Zr3S2Se4, two-dimensional (2D) nanosheet by DFT-LDA -> electron affinity 5.42 eV
AlB2PAs2(1 0 0) (Imm2), thickness t = 3.5 Å by r2SCAN meta-GGA -> electron affinity 4.01 eV
SrPdF6(11-20) (R-3m), thickness t = 7.3 Å by optB88-vdW -> electron affinity 6.38 eV
Hf2SnS6 (P-31m), two-dimensional (2D) nanosheet, 3 ML by DFT-LDA -> electron affinity 6.11 eV
antifluorite Li2O(3 1 1), thickness t = 13.8 Å by HISS -> electron affinity 1.08 eV
BSe (R-3m), two-dimensional (2D) nanosheet, 2 ML by HSE12 -> electron affinity 2.44 eV
MgMnCu2S4(1 0 0) (I-42m), thickness t = 8.0 Å by r2SCAN+rVV10 -> electron affinity 4.87 eV
Ga4TeSeS2, Sb_Se center in a sheet, sublattice concentration 1/4 by HSEsol (remark: doubtful) -> electron affinity 5.18 eV